Simulation summary

According to RPBE//rev-vdW-DF2, the reaction MoCp2* → Mo(cyclo[CCHCHCHCH])(Cp)* + H* on Mo(111) has an activation energy (Ea) relative to the adsorbed reactant state of 0.71 eV.